| formula | symmetry | case | theory | result |
|---|---|---|---|---|
| BaSrZr2O6 | Pmm2 | +2.4% uniaxial strain along [001] | LDA | longest Zr–neighbour distance in the first coordination sphere 2.221 Å; mean transverse strain ε<sub>trans</sub> -0.587 % |
| CdZnSeTe | R3m | - | PET-OMAD-S (machine-learned potential) | enthalpy of formation -0.50 eV per atom |